Within DFT (PBE), AgInBi2 in Immm (-2% biaxial strain in the (001) plane) is found to have a V/N of 28.3 Å3/atom. CeHf3Si4 in Pm (under uniaxial strain of +1% in the [100] direction) was studied in DFT (PBEsol), where its V/N equals 18.1 Å3/atom. Within RPBE, CoNiCu2 in P4mm is found to have a net magnetization of 0.52 μB/atom. CuGe2SnO5 in P3m1 was studied in r²SCAN+rVV10, where its mean density of states in a window of roughly ±0.2 eV centred on EF equals 0.215 states/eV per atom. WMoN in I41md (under uniaxial strain of +1% in the [110] direction) was studied in DFT (PBEsol), where its mean density of states in a window of roughly ±0.2 eV centred on EF equals 0.616 states/eV per atom, its E_strain equals 1.434 meV atom⁻¹ and its stress along the uniaxial loading direction (positive for tension) equals 4.069 GPa. Within DFT (PBE), RuNi in Cmmm is found to have a density ρ of 10.41 g cm⁻³, an avg. NN distance rNN of 2.556 Å, a cell length a of 2.698 Å, a lattice parameter b of 4.351 Å, a c-axis lattice parameter of 4.341 Å and a mean distance between the nickel site and the 14 closest atoms of 2.725 Å. Within HSE06@PBE, KBiHf2O6 in Pmm2 (under uniaxial strain of +1.5% in the [010] direction) is found to have a computed bandgap of 4.80 eV. Within DFT (LDA), SbFeNAs in R3m (remark: doubtful) is found to have a V/N of 14.8 Å3/atom. Within MACE-MPA-0 (machine-learned potential), LaGdB12 in Fm-3m (-1% uniaxial strain along [110]) is found to have a V/N of 10.2 Å3/atom. Within DFT (PBEsol), Zn3S2Te in P3m1 (remark: without LO-TO splitting) is found to have a highest Γ-point phonon frequency of 328 cm^-1. Sc6BiSb in P-6m2 was studied in PET-OMat-S (machine-learned potential), where its V/N equals 23.2 Å3/atom. CuAu-ordered GaAlAs2 in P-4m2 (-3% uniaxial strain along [100]) was studied in HSE06@PBE, where its computed lowest direct band-gap energy E_dir equals 1.790 eV. Mn2NiS2Se in P3m1 was studied in PET-OMat-S (machine-learned potential), where its lowest ω_opt(Γ) (< 0 if imaginary) equals 74.30 cm^-1. Ga4SeS3 in P3m1 (+1.5% biaxial strain in the (0001) plane) was studied in PBE+D3(BJ), where its cell length a equals 3.704 Å, its c-axis lattice parameter equals 15.45 Å, its density ρ equals 4.109 g cm⁻³, its avg. NN distance rNN equals 2.401 Å, its shortest center-to-vertex distance in the S coordination polyhedron equals 2.381 Å and its first-shell S bond distance (max.) equals 2.384 Å. NaSbSTe in Pmm2 was studied in DFT (PBE), where its density ρ equals 4.630 g cm⁻³, its avg. NN distance rNN equals 2.822 Å, its cell length a equals 4.296 Å, its lattice parameter b equals 5.739 Å, its c-axis lattice parameter equals 13.29 Å and its d_avg (Sb site to first-shell neighbours) equals 2.968 Å. orthorhombic NiGe in Pnma ((010)-plane biaxial strain: -3%) was studied in MACE-MPA-0 (machine-learned potential), where its E_strain equals 8.553 meV atom⁻¹ and its mean in-plane normal stress in the tension-positive convention equals -3.421 GPa.